DFT results

Formula & System & Theory & Remark & Water coverage [H2O per nm²] \\
\hline
the (100) surface of tetragonal (P42/nmc) Hf0.5Zr0.5O2 & indexed on the primitive cell, with water at a chemical potential of -1.5 eV from a free molecule's energy at 0 K, lowest termination found & r2SCAN+rVV10 & not checked against measurements & 2.7 \\
monoclinic HfO$_2$ (P21/c) (011) surface & with water at a chemical potential of -1.5 eV from a free molecule's energy at 0 K, lowest termination found & r2SCAN+rVV10 & not checked against measurements & 5.4 \\
the (010) surface of polar orthorhombic (Pca21) ZrO2 & polar axis c, with water at a chemical potential of -1.0 eV from a free molecule's energy at 0 K, lowest termination found & r2SCAN+rVV10 & not checked against measurements & 7.5 \\